Simulation summary

According to HSE06, a Mg–Mg defect pair (Mg(Hf)–Mg(Hf)) in polar orthorhombic hafnium oxide in Pca2_1 (remark: the host may rearrange around Mg_Hf–Mg_Hf(0)) has a charge-state transition level (2−/0) referenced to the VBM of 1.33 eV and a charge-state transition level (2−/0) under the CBM of 4.75 eV.

At the HSE06 level, Co replacing Zr (Co(Zr)) in t-zirconia (remark: further charges may be stable) shows an emission FWHM at 300 K for electron capture in charge state -1 of 0.70 eV.

At the r²SCAN level, an ErCoSi(100) slab in Pnma (Er termination above Co) shows an Er surface-atom displacement along the outward normal, referenced to the slab center of -0.16 angstrom.

At the r²SCAN level, the (110) surface of NiPt3 in Cmmm (ending in 2 Pt over NiPt and, on the other side, ending in NiPt over 2 Pt) shows a mean specific surface energy of 1.73 J m⁻² and an isotropic part of the mean tensile surface stress of 3.6 N/m.

According to HSE06, N on O's site next to S on O's site in α-quartz SiO2 in P3221 (remark: the host may rearrange around N_O–S_O(+2)) has a total magnetization for charge state q = +2 of 1 Bohr magnetons.

According to HSE06, the (010) surface of In2Se5 in Cc (ending in Se over Se and Se, from the bulk band edges) has an ionization energy of 5.72 eV.

At the r²SCAN level, an ErCuGe(10-10) slab in P6_3mc (half a layer of Er termination above CuGe) shows an Er surface-atom displacement along the outward normal, referenced to the slab center of -0.32 angstrom.

According to r2SCAN+rVV10, C4H5CdClN2O3 in P21/c has an overall nucleus-to-nucleus thickness of the 2D sheet of 7.27 angstrom, an interlayer spacing in the crystal of 6.31 angstrom and a distance of closest approach between atoms of different layers of 1.70 angstrom.

According to r2SCAN+rVV10 with HSE06 band edges, a vacant Si site (Va(Si)) in chalcopyrite ZnSiSb2 (remark: further charges may be stable) has an emission FWHM at 300 K for electron capture in charge state -2 of 0.20 eV.

According to HSE06, an orthorhombic strontium bismuth tantalate(110) slab in Cmc2_1 (O termination above BiO and TaO, from the bulk band edges) has an ionization energy of 7.44 eV.

According to r2SCAN+rVV10, a Ca5SnTe6(101) slab in C2/m (Ca3SnTe4 (out of Ca5SnTe6) termination above Ca5SnTe6, from the bulk band edges) has an ionization energy of 4.81 eV.

According to DD-RSH-CAM, a vacant S site (Va(S)) in wurtzite zinc sulfide has a charge-state transition level (0/2+) referenced to the VBM of 1.90 eV, a charge-state transition level (0/2+) under the CBM of 2.26 eV, a charge-state transition level (1−/0) referenced to the VBM of 3.77 eV, a charge-state transition level (1−/0) under the CBM of 0.38 eV, a charge-state transition level (2−/1−) referenced to the VBM of 3.80 eV and a charge-state transition level (2−/1−) under the CBM of 0.35 eV.

At the r²SCAN level, the (0001) surface of Y2O2(CN2) in P-3m1 (ending in O over Y, from the bulk band edges) shows a CBM depth below vacuum of 1.86 eV.

At the r²SCAN level, a neutral vacant O site (Va(O)) in SrTa4O11 in P6_322 (4f site at (1/3, 2/3, 0.03), O-rich limit) shows a formation energy E_f of 5.25 eV.

At the r²SCAN level, a ScPdGa(100) slab in Pnma (Sc termination above Ga) shows a direction-averaged surface stress (tensile positive) of 0.8 N/m.

According to r2SCAN+rVV10, a randomly mixed alloy of Zr(Se1−xOx)2 (x = 0.076) in P-3m1 has a volume of 25.2 Å3/atom.

According to r²SCAN, a Sc6NiTe2(11-20) slab in P-62m (2 Sc termination above NiTe2 and, on the other side, Sc termination above 2 Sc) has a mean specific surface energy of 0.98 J m⁻² and an isotropic part of the mean tensile surface stress of 0.5 N/m.

At the HSE06 level, tellurium in P6_3mc shows a calculated bandgap in the monolayer limit of 1.05 eV.

According to HSE06, the (100) surface of La3VO6 in Cmc21 (ending in half a plane of O over La, half a plane of O and LaVO2, from the bulk band edges) has a CBM depth below vacuum of 0.99 eV.

At the HSE06 level, a BaYZn3GaO7(10-10) slab in P6_3mc (half a layer of O termination above BaYZn, from the bulk band edges) shows a CBM depth below vacuum of 2.29 eV.

According to HSE06, a K2CdCr2O8·2H2O(01-1) slab in P-1 (KH termination above O, from the bulk band edges) has an ionization energy of 6.78 eV.

At the HSE06 level, H vacancy in K2MgH4 in I4/mmm (site 4e at 0 0 0.15) shows a charge-state transition level (0/1+) referenced to the VBM of 2.77 eV, a charge-state transition level (0/1+) under the CBM of 1.74 eV, a charge-state transition level (1−/0) referenced to the VBM of 4.09 eV and a charge-state transition level (1−/0) under the CBM of 0.42 eV.

At the r²SCAN level, Cu(i) migration in bixbyite scandium oxide (+1 charge state) (remark: this method missed its lab check) shows a three-dimensional diffusion barrier of 0.15 eV.

According to r2SCAN with HSE06 band edges, a Ge-on-S antisite (Ge(S)) in Mg2GeS4 in Pnma (Wyckoff 8d, x = 0.17, y = 0.52, z = 0.25) has a no. of unpaired electrons for defect charge +3 of 1, a no. of unpaired electrons for defect charge +2 of 0.00, a no. of unpaired electrons for defect charge +1 of 1, a no. of unpaired electrons for defect charge 0 of 2, a no. of unpaired electrons for defect charge -1 of 1 and a no. of unpaired electrons for defect charge -2 of 0.00.

According to HSE06, N replacing O (N(O)) in rutile tin dioxide (remark: N_O(+5) can rearrange into a lower defect; N_O(+5) may not be converged; N_O(+4) may not be converged; the host may rearrange around N_O(+4); the host may rearrange around N_O(+5)) has a charge-state transition level (4+/5+) referenced to the VBM of 0.32 eV and a charge-state transition level (4+/5+) under the CBM of 2.53 eV.

At the DD-RSH-CAM level, a vacant O site (Va(O)) in CaBi2O4 in C2/c (8f lattice site located at 0.1, 0.06, 0.28) (remark: further charges may be stable) shows a charge-state transition level (1+/2+) referenced to the VBM of 3.13 eV, a charge-state transition level (1+/2+) under the CBM of 1.45 eV, a charge-state transition level (0/1+) referenced to the VBM of 3.19 eV and a charge-state transition level (0/1+) under the CBM of 1.38 eV.

At the HSE06 level, a CaCuF4(101) slab in I4/mcm (F termination above Ca, from the bulk band edges) shows a CBM depth below vacuum of 2.48 eV.

At the r²SCAN level, a randomly mixed alloy of (CoxFe1−x)2MnAl (x = 0.75) in Fm-3m shows an alloy mixing energy E_mix of 16.4 meV/atom, an interaction parameter Ω of 0.175 eV per shared site, a total spin moment per atom of 1.44 μB per atom, a ρ_calc of 6.93 g/cm3 and a V/V_Vegard − 1 of 0.8 %.

According to r2SCAN+rVV10 with HSE06 band edges, C replacing O (C(O)) in PtO2N2 in R-3m (remark: further charges may be stable) has a full width at half maximum of the emission band at 300 K for hole capture at charge -1 of 0.45 eV.

According to r2SCAN+rVV10, Ta2CTeS in P3m1 has a formation energy per atom of -0.83 eV atom⁻¹.

According to r2SCAN with HSE06 band edges, Nd replacing La (Nd(La)) in La2Ti2SiO9 in C2/m (Wyckoff position 4i (0.11, 0, 0.69), at the chemical potential limit that most favours the defect) has a formation energy for E_F in the middle of the band gap of 0.05 eV.

According to r2SCAN with HSE06 band edges, F replacing O (F(O)) in Zn2MoO4(TeO3) in P2_1 (lattice site 2a (0.25 0.99 0.05), growth environment most favourable for its incorporation) (remark: further charges may be stable) has a formation energy for E_F in the middle of the band gap of 0.10 eV.